Calculated properties

Formula, Symmetry, Case, Functional, Remark, Result
Co1 Ni1 S4 Sn1, "P4/nmm, tetragonal", -, r2SCAN+rVV10, the magnetic order is undecided, net spin moment 0.00 μ_B/atom
Ni1 Pd6 Te1, "Fm-3m, cubic", -, DFT-PBEsol, -, B_0 181 GPa
Fe1 H1 Ni1 O6 Te1, "P2_1, monoclinic", -, r2SCANh, -, calculated energy gap 2.19 eV
Ga1 Sn1 Ti1, "P2, monoclinic", -, DFT-r2SCAN, -, E_form -0.29 eV/atom
MnSi2Bi, P2/m, -, r2SCAN+rVV10, -, crystal density 7.72 g cm⁻³; formation energy with respect to competing phases 78 meV/atom; cohesive energy 4.04 eV/atom; density of states at the Fermi energy 0.24 per eV per atom
Al1 Fe2 Ir4 Mg1, "P4mm, tetragonal", -, DFT-r2SCAN, -, "maximum atomic magnetic moment μ_max 3.40 Bohr magnetons; magnetisation μ_0M 0.00 T; absolute value of the spin polarization at E_F 0.00 %; lowest energy among non-FM spin configurations, referenced to FM -33 meV per magnetic atom"
C1 N3 P1, "P3, trigonal", -, r2SCAN+rVV10, -, calculated energy gap 0.00 eV
Ga3RhO6, R3, -, r2SCAN+rVV10, -, calculated energy gap 2.39 eV
Al3C2N, R-3m, -, DFT-r2SCAN, -, crystal density 2.94 g cm⁻³; formation energy with respect to competing phases 139 meV/atom; cohesive energy 5.67 eV/atom; density of states at the Fermi energy 0.12 per eV per atom
K1 S2 Sb1, "C2/c, monoclinic", -, DD-RSH-CAM with spin-orbit coupling, -, "calculated bandgap difference (lowest direct − fundamental, DD-RSH-CAM) 0.00 eV"
Al2 Fe10 Sm1, "Immm, orthorhombic", -, DFT-r2SCAN, 4f moments left out, net spin moment 1.87 μ_B/atom
F1 Re3 Se4, "P-1, triclinic", -, r2SCAN+rVV10, -, E_form -0.78 eV/atom
Co1 Pd2 Ti1, "P4mm, tetragonal", -, DFT-PBEsol, -, E_form -0.53 eV/atom
Ag3 Al11 O18, "C2/m, monoclinic", -, DFT-r2SCAN, -, E_form -2.83 eV/atom
Mo2C (dimolybdenum carbide), "I4_1/amd, tetragonal", -, DFT-r2SCAN, -, volume per atom 12.3 Å3/atom
GdCo, I41/amd, (103) surface, DFT-r2SCAN, -, work function 2.92 eV